Computed values

[SevenNet-l3i5+D3(BJ) (machine-learned potential)] Li2GaAlGe2 (R3m): ΔHf = -0.32 eV/atom